compound, symmetry, system, method, "anion vacancy's donor level below the conduction-band bottom, by DD-RSH-CAM [eV]", "defect's acceptor level by DD-RSH-CAM, above the valence-band top [eV]", "defect's deepest level by DD-RSH-CAM, from the nearer band edge [eV]"
K2SrBr3Cl, P-4, Br vacancy, the study of a defect in DD-RSH-CAM (on r2SCAN's structures), 1.30, 6.80, 1.30
Be3Li2SiN4, P-3m1, vacancy on the nitrogen sublattice, the study of a defect in DD-RSH-CAM (on r2SCAN's structures), 1.03, 4.86, 1.81